| Formula | Symmetry | Case | Functional | Remark | CBM effective mass [m0] | observed |
|---|---|---|---|---|---|---|
| tetragonal CsCaIBr2 | P4/mmm, #123 | - | r²SCAN | - | 0.65 | - |
| tetragonal Ti3Si5C8 | P-4, #81 | fixed Zr3Si5C8 cell | DFT-LDA | - | 0.75 | - |
| monoclinic MgCdZnO3 | P21, #4 | (001) in-plane biaxial strain of -1.5% | vdW-DF-C09 | - | 0.20 | - |
| Ta3N5 | Imm2 | - | GLLB-SC | - | 1.56 | - |
| orthorhombic antimony sulfobromide (SbSBr) | Pnma, #62 | (010) in-plane biaxial strain of -1% | PBE+D3(BJ) | doubtful: the k-points may have missed a band edge, or a crossing of bands | 0.38 | - |
| tetragonal CaCdPF | P4/nmm, #129 | - | GLLB-SC | - | 0.30 | - |
| monoclinic ordered PbSe0.5Te0.5 | Pm, #6 | (010) in-plane biaxial strain of +3% | GGA-PBE | - | 0.29 | - |
| rhombohedral YTlO3 | R32, #155 | - | r²SCAN+D3(BJ) | - | 0.29 | - |
| zinc oxide (ZnO) | - | +1% [1-100] uniaxial strain | r²SCAN+D3(BJ)-ATM | - | 0.19 | unstrained ZnO (P63mc): electron mass 0.27 m_e (mean value) |
| SnGeSTe | R3m | +3.38% shear strain between [1-100] and [0001] | rev-vdW-DF2 | doubtful: the gap is so narrow that the bands may be inverted | 0.15 | - |
| Ba3HfTi2O9 | Pmm2 | +1.6% biaxial strain in the (001) plane, other dimensions held | LAK | - | 0.98 | - |
| trigonal ordered SnS1.75Se0.25 | P3m1, #156 | +3% [0001] uniaxial strain | PBEsol+D3(BJ) | - | 0.36 | - |
| TiSiO4 | Cmmm | +1% biaxial strain in the (001) plane | GGA-PBE | - | 0.81 | - |
| trigonal ordered GaTe0.25Se0.75 | P3m1, #156 | -0.75% [1-100] uniaxial strain | PBE+D3(BJ) | - | 0.09 | - |
| Ca3NSb | Pm-3m | - | DFT-LDA | doubtful: the gap is so narrow that the bands may be inverted | 0.12 | - |
| tin selenide (SnSe) | - | nanosheet, biaxially strained in plane by +2% | PW91 | - | 0.18 | - |